Simulation summary

| crystal | case | method | remark | result |
|---|---|---|---|---|
| clean amorphous InGaZnO₄ with adsorbed HBr | coverage 0.86 per nm², reacted: split into Br (on Zn) and H (on O), 1 Br-H bond opened | r2SCAN+rVV10 | one small patch, and a learned potential made the glass | net Bader charge on the adsorbate's original atoms 0.07 e; vacuum level shift on adsorption -0.12 eV |
| amorphous SiO₂ with 4.1×10¹⁴ OH/cm² | imidazole adsorbed, 1.45 nm² cell, gas at 10 Pa | transition-state theory on rev-vdW-DF2//r2SCAN+rVV10 | not checked against measurements; one patch of a glass that a learned potential made; the slab has a lower form | log10 of the equilibrium fractional coverage by the intact molecule, ignoring reactions (250 °C) -1.1 |